Computed values

A sheet of GeAs₂Te₄ in #166 (1 layer thick) was studied in DFT (r2SCAN), where its computed smallest direct gap equals 0.653 eV.

A (112̄0)-oriented surface of niobium subcarbide in #164 (7.8 Å thin film) was studied in BLYP, where its work function equals 3.22 eV.

Neutral hydrogen in an interstitial position in Sc₅Sn₃ in #193 (32-site supercell) was studied in DFT (r2SCAN), where its largest shift of a host atom equals 0.021 Å.

The (110) surface of Y3Ru2Zn in P4/mmm (9.6 Å film) was studied in HISS, where its computed band gap equals 0.00 eV.